First-principles data

| Crystal | Space group | Functional | Remark | Net magnetic moment [μB per atom] |
|---|---|---|---|---|
| CdZn7O8 | Cm | r²SCAN | - | 0.00 |
| Tl24HgZn7Cl40 | I-4m2 | HSEsol | - | 0.00 |
| AgRhS2 | R3m | r²SCAN | - | 0.00 |
| Co₃Ge₅Si | C2/m, no. 12 | r²SCAN | the magnetic order is undecided | 0.11 |
| Fe₂Zr₂Ge₂C | C2/m, no. 12 | r²SCAN | - | 0.00 |
| CdHgMg₂Te₄ | I4̄2m, no. 121 | r2SCAN+rVV10 | - | 0.00 |
| Fe₂CaO₆ | P3̄1m, no. 162 | r²SCAN | - | 0.00 |
| holmium oxysulfide | P3̄m1, no. 164 | r²SCAN | 4f moments left out | 0.00 |